Calculated properties

At the DFT-PBEsol level, RuNi4 (space group I4/m, No. 87) shows a lowest ω_opt(Γ) (< 0 if imaginary) of 189.7 1/cm.
At the DFT-r2SCAN level, FrNbF6 (space group R-3, No. 148) shows a lowest ω_opt(Γ) (< 0 if imaginary) of 61.14 1/cm.
According to DFT-PBEsol, AlSiO3 (space group P-31m, No. 162) has a lowest ω_opt(Γ) (< 0 if imaginary) of 265.2 1/cm.
At the DFT-PBEsol level, Ga2AlAsSe3 (space group Cm, No. 8) shows a lowest ω_opt(Γ) (< 0 if imaginary) of 40.63 1/cm.